DFT results

An O atom (bonded to 2 In, 1 Ga and 1 Zn at 2.00 to 2.45 Å) in amorphous InGaZnO4 quenched at 270 K/ps (quenched, defect-free, sample ID 8) was studied in LAK on r2SCAN geometries (remark: such values missed their lab check; a learned potential made the glass), where its nuclear quadrupole coupling constant C_Q of ¹⁷O equals 2.56 MHz.